Simulation summary

We ran r2SCAN+rVV10//rev-vdW-DF2 on the reaction N2H4* → 2 NH2* on Ru(10-15) precovered with 1.2 dmpd per nm² (1.69 nm² cell, dmpd: 2,4-dimethylpentadienyl) (remark: the same calculation in rev-vdW-DF2 missed its lab check on clean surfaces' barriers; the clean surface's cell may differ in width) and found that its transition-state energy relative to that on the clean surface, both referenced to the gas phase is 0.57 eV. We ran rev-vdW-DF2 on Ir(Me-amd)(CO)<sub>2</sub>(ads) → Ir(CH<sub>3</sub>NC(CH<sub>3</sub>)NCH<sub>2</sub>)(CO)<sub>2</sub>(ads) + H(ads) on the Ir(111) surface precovered with 7.4 Si atoms per nm² (1.61 nm² cell, Me-amd: N,N'-dimethylacetamidinate) (remark: this method missed its lab check on clean surfaces' barriers; the surface itself rearranges; it binds differently on the clean surface) and found that its transition-state energy relative to that on the clean surface, both referenced to the gas phase is 1.05 eV.